DFT results

[HSE] thortveitite-type Cd2As2O7 (space group C2/m), carriers: holes: m_h* in the lightest direction (HSE06) = 0.95 mₑ, largest eigenvalue of the HSE06 hole effective mass tensor = 8.81 mₑ, assured DOS mass m_d* for holes from HSE06 = 2.26 mₑ, p-type Fermi surface complexity factor calculated with the HSE06 hybrid functional = 2.2, assured hole Fermi surface complexity factor (HSE06) = 2.0, min[E_VB1(k) − E_VB2(k)] for the top two valence bands near the VBM (HSE06) = 0.38 eV
[r²SCAN] Rb3AgPb4 (space group Pmmn, No. 59): formation energy = -0.30 eV per atom
[r²SCAN] Y2PdIn (space group Fm-3m, No. 225): ρ_calc = 6.85 g/cm³, energy above the lowest-energy combination of other phases = 106 meV/atom, cohesive energy of the solid = 4.38 eV per atom, total density of states (TDOS) at E_F = 0.73 per eV per atom
[BEEF-vdW against the same mixture relaxed again] Ta5N6 (space group P6_3/mcm, No. 193), compare: mixture: BEEF-vdW energy relative to the mixture of competing phases = 11 meV/atom
[HSE] ordered Cd0.5Zn0.5S (space group P-4m2, No. 115): V/N = 22.6 Å³/atom
[r²SCAN] Zr2Zn3Al (space group R-3m, No. 166): formation energy = -0.45 eV per atom
[r²SCAN] Fe31IrPd32 (space group I4/mmm): B_0 = 177 GPa
[r²SCAN] TaMo4Si3(301) (space group I4/mcm, No. 140): workfunction = 4.37 eV